First-principles data

Crystal; Space group; Case; Method; Remark; Result
monoclinic HfO2; P21/c; Sr on Hf's site next to W on Hf's site, charge -1, spin 1/2, about C1 symmetry, nucleus: O with 3 Hf at 2.08 to 2.37 Å, 1 W at 2.23 Å and 1 O at 2.33 Å, 2.23 Å from the atom with the most spin; DD-PBE0 on HSE06 geometries; -; "isotropic ¹⁷O hyperfine coupling a -1.51 MHz; axial ¹⁷O hyperfine coupling b (A∥ = a + 2b) -3.11 MHz; quadrupole coupling eQVzz/h of ¹⁷O -2.07 MHz; net spin on the atom (in its Voronoi cell) 0.025 electrons"
ZrO2(-111) (monoclinic, fluorinated surface, 18.0 F/nm²); -; "reaction Zr* + 4 F* + 4 HCl(g) → Zr vacancy + ZrCl4(g) + 4 HF(g) at a top Zr atom (originally bonded to 6 F; already out on the surface, 6.4 Å from its lattice site), reconstructed surface, 1.33 nm² cell"; HSE06-D3(BJ)//r2SCAN+rVV10; "r2SCAN+rVV10 missed its lab check on which materials etch; the surface has many rebuilt forms, and lower ones may exist; the surface is metastable, as it has a lower form"; overall reaction energy per atom removed 3.02 eV
RhCl3(ads) → RhCl2(ads) + Cl(ads) on RhSi(011) (MnP structure, b < a < c), Si termination, Si precoverage 12.6 nm⁻²; -; 1.58 nm² of surface per periodic cell; harmonic transition-state theory on RPBE//rev-vdW-DF2; "the surface itself rearranges; the layer rearranges into a higher form than its reference, and a lower one may exist; the search may have missed a lower arrangement of the layer; only an estimate, as no saddle converged; may be too fast, as any rise to the separated fragments isn't counted"; log10 of the reaction probability per collision from the gas (300 °C) 0.0
GaN; -; defect pair of As on the N site and Mg on the Ga site (AsN–MgGa), most favourable atomic arrangement for each defect charge; DD-r2SCAN; not checked against measurements; "relaxation volume (charge 0) 18.3 Å³; slope of the formation energy with tensile biaxial strain in the (001) plane (charge 0) -494 meV/%; slope of the formation energy with tensile strain under uniaxial stress along [100] (charge 0) -166 meV/%"
nitrided SiO2 layer on (001)-oriented Si; -; "Si atom (bonded to 1 O at 1.64 Å and 3 Si at 2.35 to 2.41 Å; bonded to the added O; 1.3 Å into the Si from the interface) at a Si dangling bond (backed by three Si) with added OH (charge 0; 0.1 Å into the Si from the interface) in a stack"; r2SCAN ΔSCF on HSE06 geometries; "atoms' shifts narrowly missed their lab check; one small model of the interface; the frozen core made Si's shifts 12% too large in test molecules"; core-level Si 2p binding-energy shift (relative to the same atom without the defect) 0.64 eV
amorphous multicomponent oxide with In, Ga and Zn cations in a mole ratio of 10:1:1; -; O atom (bonded to 4 In at 2.10 to 2.45 Å), quenched structure 6, no defects; LAK on r2SCAN geometries; "such values missed their lab check; a learned potential made the glass"; quadrupole coupling C_Q of ¹⁷O 2.36 MHz
tetragonal (P42/nmc) phase of Hf0.25Zr0.75O2 doped with Y on 6.25% of cation sites, with 1.56% of the O sites vacant for charge compensation; -; no applied stress, one SQS realization with cell contents Zr23Hf7Y2O63; HSE06 on r2SCAN+rVV10 geometries; not checked against measurements; calculated band gap (counting any defect levels) 5.72 eV
O vacancy near the interface of amorphous Al2O3 on monolayer MoS2; -; 2.1 Å into the amorphous Al2O3 from interface 1, total charge 0, reaction: the O vacancy + H2 → 2 H on its cations; r2SCAN+rVV10; "one path at one site in one model; may include a change elsewhere in the stack; not checked against measurements"; "energy of the initial state relative to the neutral site alone and H2 in the gas 0.36 eV; energy of the transition state relative to the neutral site alone and H2 in the gas 0.75 eV; energy of the final state relative to the neutral site alone and H2 in the gas -0.64 eV"
amorphous multicomponent oxide with In, Ga and Zn cations in a mole ratio of 2:1:3; -; "Ga atom (neighbours O at 1.85, 1.93, 1.94 and 2.05 Å; H at 1.65 Å; nearest metal Zn at 2.70 Å; 1.65 Å from the defect) at interstitial H (charge -1; as H on metal; nearest metals Ga at 1.6 Å, In at 1.9 Å, Zn at 2.7 Å, Zn at 3.0 Å and Ga at 3.2 Å)"; r2SCAN; "such values missed their lab check; a learned potential made the glass; usually not the lowest form at this charge; the sign means little, as η is near 1"; "quadrupole coupling C_Q of ⁷¹Ga -12.7 MHz; field-gradient asymmetry η 0.95"
gas-phase MoO(CH3)2Cl2···Al(CH3)3 adduct formed prior to ligand exchange to MoO(CH3)3Cl and Al(CH3)2Cl; -; 2S+1 = 1; PBE0-D3(BJ)//ωB97X-D3(BJ); not checked against measurements; enthalpy at 298 K relative to the separated reactants -33.9 kJ/mol
InAl3P4; P-43m; interstitial Mo, an ordered alloy; DD-RSH-CAM; "a lower state may be missing; a further charge may be stable; a charge may not be stable; this method missed its lab check"; highest stable charge 3 e
N2O on O-precovered W(110) (half monolayer, threefold hollows, 2×1 periodicity); -; molecular adsorption, coverage 0.88 nm⁻²; r2SCAN+rVV10; "not checked against measurements; at best metastable, as a reacted form is lower in r2SCAN+rVV10"; adsorption energy (negative if bound) -1.33 eV